Simulation summary

| Compound | Space group | Functional | Remark | ΔE_f [eV/atom] |
|---|---|---|---|---|
| Nb4Pd7Pt5 | Cm, #8 | r²SCAN | - | -0.6 |
| K2CdGeSe3S | Cm | HSE06 | - | -0.9 |
| Nb2W5C7 | P-6m2, #187 | PBEsol | - | -0.2 |
| Zr6NO2 | Pnnm, #58 | vdW-DF2 | doubtful: it includes the strain energy of another functional's geometry | -1.7 |
| As2SO | P-1, #2 | LDA | - | -0.5 |
| Pd6AlSn2 | P-62m, #189 | SG4 | doubtful: it includes the strain energy of another functional's geometry | -0.7 |
| CrW5Os2S8 | P1, #1 | r²SCAN | - | -0.3 |
| Ta6NiGe2 | P-62m, #189 | PET-OMat-S (machine-learned potential) | - | -0.3 |
| LaIrCoP2 | I-4m2, #119 | PET-OMat-S (machine-learned potential) | - | -1.0 |
| K4Au4Se7S | Imm2 | r²SCAN | - | -0.7 |
| GdNi4In | F-43m, #216 | SevenNet-0 (machine-learned potential) | - | -0.4 |
| ScNb2B4 | Immm, #71 | r²SCAN | - | -0.9 |
| Y2AuCuSi2 | P-6m2, #187 | r²SCAN | - | -0.8 |
| TiNiAl6 | C2/m, #12 | rVV10 | doubtful: it includes the strain energy of another functional's geometry | -0.3 |
| VPt4 | I4/m | WC | doubtful: it includes the strain energy of another functional's geometry | -0.4 |
| Hf3S3Se2Te | Cm | LDA | doubtful: it includes the strain energy of another functional's geometry | -1.5 |
| ZrGeSSe3 | P1 | r²SCAN+D3(BJ) | doubtful: it includes the strain energy of another functional's geometry | -0.9 |
| K2Ag2ZrTe4 | C222, #21 | r²SCAN | - | -0.9 |
| FrICl2 | R-3m, #166 | PBEsol | - | -1.2 |
| Zr2GaSe3S | C2/m, #12 | PBEsol | - | -1.2 |
| Sr4PdAu3Zn4 | Pm, #6 | LDA | doubtful: it includes the strain energy of another functional's geometry | -0.5 |
| Ta2Nb2SeS11 | Pm, #6 | LDA | doubtful: it includes the strain energy of another functional's geometry | -1.0 |
| Rb3IrO4 | I4/mmm, #139 | HSE06 | - | -1.2 |
| TiNb5Mo6 | Immm, #71 | PBEsol | - | -0.1 |
| BiAs7Se12 | Pm, #6 | PET-OMAD-S (machine-learned potential) | - | -0.1 |
| Ba3CaAg4Se2Te2F4 | I4mm | SevenNet-l3i5 (machine-learned potential) | - | -2.0 |
| SrCaIn2Al2TeSe7 | P1 | LDA | doubtful: it includes the strain energy of another functional's geometry | -1.1 |
| Ca2ZnNAs | P21/m | PBEsol | - | -0.9 |
| EuRu2As2 | I4/mmm, #139 | r²SCAN | doubtful: it includes the strain energy of another functional's geometry | -0.8 |
| Pb2SeTe | I4_1/amd, #141 | PBEsol | - | -0.4 |
| Ba3Ga2Si4 | C2/m | r²SCAN | - | -0.5 |
| Cd4ZnO5 | R3m, #160 | vdW-DF-C09 | doubtful: it includes the strain energy of another functional's geometry | -1.2 |